{"formula": "the gas-phase protolysis Pt(CH3)Cl(CO)2 + HCl → PtCl2(CO)2 + CH4", "xc": "CCSD(T)//ωB97X-D3(BJ)", "remark": "the same calculation in ωB97M-V missed its lab check on activation energies; its basis overbinds saddles with such heavy atoms, so the barrier is probably too low", "enthalpic barrier at 298 K from infinitely separated reactants along the singlet reaction path [kJ mol⁻¹]": 132.2}
{"formula": "unmodified rhodium (111)", "case": "ordered monolayer of the carboxylic acid C12H22O2 (R-COOH → RCOO* + ½ H2, R = undec-10-enyl), 4.6 molecules per nm², 2 per cell", "xc": "rev-vdW-DF2", "remark": "this kind of calculation missed its lab check", "adlayer thickness from the outermost atom of the uncoated surface to that of the adsorbates, disregarding hydrogen [Å]": 13.7}